DFT results

## TiCo5 in F-43m, +2.25% biaxial strain in the (001) plane
PBEsol+DMFT results
maximum PM-phase persistent d-shell moment: 1.352 μB
maximum instantaneous local moment of a d shell: 1.771 μB
mass enhancement factor: 2.531

## RhSnS in P21/c
PBEsol+DMFT results
maximum PM-phase persistent d-shell moment: 0.000 μB
maximum instantaneous local moment of a d shell: 1.210 μB